DFT results

We ran r2SCAN ΔSCF on HSE06 geometries on a Si atom (bonded to 1 H at 1.48 Å and 3 Si at 2.32 to 2.35 Å; bonded to the added H; 4.7 Å into the Si0.75Ge0.25 from the Si0.75Ge0.25/SiO2 interface at the channel's upper face) at N on Si's site with added H (charge 0; 3.2 Å into the Si0.75Ge0.25 from the Si0.75Ge0.25/SiO2 interface at the channel's upper face) in a stack of HfO2/SiO2 on Si0.75Ge0.25(001) strained to Si (remark: atoms' shifts narrowly missed their lab check; one small model of the interface; the alloy is an ordered stand-in; the frozen core made Si's shifts 12% too large in test molecules) and found that its core-level Si 2p binding-energy shift (relative to the mean line inside the Si0.75Ge0.25 without the defect) is -0.15 eV. When a Si atom (bonded to 3 C at 1.86 to 1.88 Å and 1 Si at 2.18 Å; bonded to the added Si; 1.4 Å into the 4H-SiC from the interface at the C face (000-1) of 4H-SiC) at Si on C's site (charge 0; 0.4 Å into the 4H-SiC from the interface at the C face (000-1) of 4H-SiC) in a stack of 4H-SiC/SiO2 heterostructure formed on the polar faces is calculated with HSE06 ΔSCF (remark: atoms' shifts narrowly missed their lab check; one small model of the interface; the frozen core made Si's shifts 12% too large in test molecules), the core-level Si 2p binding-energy shift (relative to the same atom without the defect) is -0.67 eV.